Calculated properties

Zn3S2Te (P3m1) by PBEsol → effective mass of electrons 0.13 m_0
SnS2 (Fd-3m), +1% biaxial strain in the (001) plane by PBEsol → V/N 24 Å³/atom
strontium barium hafnium oxide (SrBaHf2O6) (No. 225) by PBE → V/N 14 Å³/atom
Ge2SbTa (No. 160) by PBEsol → average DOS within approximately ±0.2 eV of the Fermi level 0.552 states/eV per atom, Fermi velocity averaged over the Fermi surface 3.836 10⁵ m/s
BeC2In2Si (No. 187), on the lattice of BeAg2SiC2 by rev-vdW-DF2 → mean NN distance 2.065 Å, average nearest-neighbor distance at the 6-coordinate In site 2.624 Å
Mg5Se2Te3 (No. 119) by RPBE → V/N 33 Å³/atom
As2BiO8Sb (No. 6) by r2SCAN (remark: doubtful: it includes the strain energy of another functional's geometry) → formation energy from the elements -1.4 eV atom⁻¹
Co-Pd-Zn-Ga compound Co2Pd5Zn2Ga (No. 12) by PBE → net spin moment 0.0 μB/atom
Ge3N8Si3 (No. 174), +1.6% biaxial strain in the (11-20) plane by PBE → calculated band gap 2.7 eV
CaS2Se2Sn3 (No. 123), +2% biaxial strain in the (001) plane by PET-OMAD-S (machine-learned potential) → V/N 26 Å³/atom
TaRhS4, sheet by PBEsol → E_vac − E_CBM 5.5 eV
LuNaSSe (I41md) by PBE → lattice parameter a 5.612 Å, cell parameter along the c axis 11.71 Å, D_calc 5.565 g cm⁻³, mean NN distance 2.732 Å, shortest S–X distance (X in the first shell) 2.657 Å, maximum distance from S to its first-shell neighbors 3.000 Å
TiHf2NbO8 (P2) by PBE → highest spin magnetic moment among all atomic sites 0.351 Bohr magnetons
Mg7PbSe6Te2 (Amm2), +1.2% uniaxial strain along [001] by PBEsol → calculated smallest valence-to-conduction band gap at the same k-point 1.962 eV
scandium copper indium oxide (ScCu3In2O6) (No. 12) by PBEsol → lattice parameter a 17.06 Å, length of lattice vector b 3.275 Å, cell parameter along the c axis 6.031 Å, D_calc 5.815 g cm⁻³, mean NN distance 1.905 Å, β angle of the conventional unit cell 108.0 degrees
hexagonal-diamond Ge (No. 194), -3% biaxial strain in the (0001) plane by Tersoff (force field) → lowest zone-centre optic mode frequency (negative when imaginary) 117.6 cm⁻¹
RuO2 (P42/mnm) by r2SCAN → average DOS within approximately ±0.2 eV of the Fermi level 0.484 states/eV per atom
C5Mo2Si2Ti (No. 160) by SevenNet-0 (machine-learned potential) → formation energy from the elements 0.0 eV atom⁻¹
cubic perovskite Br3KPb by LDA → effective mass of electrons 0.18 m_0
iridium nickel silicide (IrNiSi4) (No. 123) by LAK → formation energy from the elements -0.4 eV atom⁻¹
CrB-type NiZr, -0.8% biaxial strain in the (001) plane by r2SCAN → maximum distance from Ni to its first-shell neighbors 2.763 Å, strain perpendicular to the (001) plane 0.894 %
InAlGaP3 (Cm) by PET-MAD-S 1.6 (machine-learned potential) (remark: without LO-TO splitting) → top zone-centre optical mode 434 cm⁻¹
indium aluminum selenide (InAlSe2) (No. 8), +2% uniaxial strain along [100], other dimensions held by PBE0@PBE → calculated smallest valence-to-conduction band gap at the same k-point 2.351 eV
Ag2S (Cmcm), +2.4% biaxial strain in the (100) plane, other dimensions held by PBE0 → calculated smallest valence-to-conduction band gap at the same k-point 2.527 eV; vs experiment: unstrained Ag2S (P21/c): band gap = 1.14 eV